| crystal | space group | system | theory | average surface energy [J/m2] | average of the principal surface stresses (mean of both faces, tension positive) [N/m] |
|---|---|---|---|---|---|
| In₂Ti₅N₃(0001) slab | R-3m, no. 166 | top layer Ti, then N and, on the other side, top layer In, then Ti and N | DFT-r2SCAN | 1.92 | 1.2 |